Computed values

## Si5C2Sn3 (space group Cm), +2% uniaxial strain along [010]
GGA-PBEsol results
cell volume per atom: 18.7 Å³ per atom

## orthorhombic Al$_4$GaNP$_4$ (space group Imm2, No. 44), -2% strain applied along the [001] axis
TASK results
hole effective mass (harmonic mean over directions): 0.457 mₑ

## In2Al4PSb5 (space group Cm)
HSE results
calculated lowest direct bandgap: 1.002 eV

## tetragonal TiPdHg$_2$ (space group P4/mmm, No. 123)
MS-PBEl results
remark: not the ground state
density of states within about 0.2 eV of the Fermi energy: 0.762 states/eV per atom
electron spin polarization in an energy window around E$_F$: 30.61 %
maximum spin magnetic moment on a single atom: 1.297 Bohr magnetons

## rhombohedral Zn$_3$Ga$_2$Se$_6$ (space group R3, No. 146), under biaxial strain of +1% in the (10$\bar{1}$0) plane
HSE results
calculated lowest direct bandgap: 2.210 eV

## tetragonal WB
r²SCAN results
E$_f$: -0.38 eV per atom
experimental value: formation enthalpy -17 kcal/mol, or -0.369 eV/atom (298 K)

## ilmenite NiTiO$_3$ (space group R$\bar{3}$, No. 148), at p = 12 GPa
r²SCAN results
hole effective mass (harmonic mean over directions): 1.537 mₑ
maximum spin magnetic moment on a single atom: 1.620 Bohr magnetons
experimental value: NiTiO3 (ilmenite, R-3) at ambient pressure: ordered moment 2.25 μB (for Ni)

## monoclinic Ag$_3$Cl$_5$ (space group C2/m, No. 12), +2% strain applied along the [010] axis
r²SCAN results
longest Ag–neighbour distance in the first coordination sphere: 2.580 Å
mean transverse normal strain: -0.210 %

## tetragonal ordered AlP$_{0.4}$As$_{0.6}$ (space group I$\bar{4}$m2, No. 119)
r²SCAN results
photon energy at which the absorption coefficient reaches 10 μm⁻¹: 3.565 eV
optical reflectance for 589 nm light: 26.11 %
refractive index at a wavelength of 589 nm: 3.090
absorption index k at 589 nm: 0.001
refractive index at a wavelength of 193 nm: 1.444
absorption index k at 193 nm: 2.944

## InAsS4 (space group I-4)
HSE results
cell volume per atom: 27.1 Å³ per atom

## alpha-PbO (space group P4/nmm), +2% uniaxial strain along [110], other dimensions held
DFT-LDA results
strain energy: 3.433 meV per atom
axial stress under uniaxial loading (tensile positive): 2.885 GPa

## rhombohedral BaTiO$_3$ (space group R3m, No. 160)
r2SCAN+D3(BJ)-ATM results
relative energy vs. the Amm2 polymorph: -0.45 meV per atom

## cubic YFe$_2$ (space group Fd$\bar{3}$m, No. 227)
GGA-PBEsol results
cell volume per atom: 15.0 Å³ per atom

## Ga2BN3 (space group Imm2)
GGA-PBEsol results
calculated VBM–CBM gap: 2.73 eV

## monoclinic RbLiH$_2$Br$_2$Cl$_2$ (space group C2, No. 5), C2-type order, 67% pairs of dissimilar atoms
HSE results
calculated VBM–CBM gap: 5.65 eV

## trigonal ZrVN$_2$ (space group P3m1, No. 156), under biaxial strain of +2% in the (0001) plane
MACE-MPA-0 (machine-learned potential) results
strain energy: 9.109 meV per atom
average in-plane normal stress (+ tensile, − compressive): 6.956 GPa